First-principles data

When orthorhombic PtAgPS2 (space group Cmc21) is calculated with rev-vdW-DF2, the formation enthalpy is -0.38 eV/atom.
When tetragonal In6PdSr (space group P4/mmm) is calculated with r²SCAN+rVV10, the formation enthalpy is -0.43 eV/atom.
We ran r²SCAN on cubic PbLi3 (space group Fm-3m) and found that its net spin moment is 0.00 Bohr magnetons per atom.
We ran r²SCAN on rhombohedral RuY3O6 (space group R-3) and found that its thermal-conductivity-weighted median phonon mean free path at room temperature from r2SCAN BTE calculations is 71.8 nm and its four-phonon scattering fraction for heat-carrying modes at room temperature from the Boltzmann transport equation with r2SCAN is 3.2 %.